First-principles data

Formula & Case & Functional & Remark & log10 of the uptake rate on NiAl(110) over that on SiO₂ at 250 °C & log10 of the uptake rate on NiAl(110) over that on SiO₂ at 400 °C & log10 of the uptake rate on NiAl(110) over that on SiO₂ at 550 °C \\
\hline
pristine NiAl(110) against an amorphous SiO₂ surface carrying 4.1 OH groups per nm² & initial uptake of MoOCl4 with no inhibitor, 10 Pa precursor partial pressure & transition-state theory on r²SCAN+rVV10 (no better than guessing on published processes) & this method missed its lab check on sticking probabilities; first steps on ideal surfaces, not a film's selectivity; one patch of a glass that a learned potential made; the slab has a lower form; this approach missed its lab check on selectivity; uptake on NiAl(110) may be too high & 1.2 & 1.8 & 2.3 \\